Computed values

1. Fr4ZnP2 (R-3m), cell parameters taken from Fr4CdP2: HSE06 hybrid DFT calculated energy gap 0.79 eV
2. Hg3SbI3 (Pm): GGA-PBEsol (remark: doubtful: the gap is so narrow that the bands may be inverted) electron effective mass 0.05 mₑ
3. ordered Mg0.25Cd0.25Hg0.5Te (P4mm): GGA-PBEsol density of states within about 0.2 eV of the Fermi energy 0.468 states/eV per atom
4. Na6Si2O7 (sodium pyrosilicate) (P2/c), +2% biaxial strain parallel to (001), zero out-of-plane strain: DD-r²SCANH calculated energy gap 7.25 eV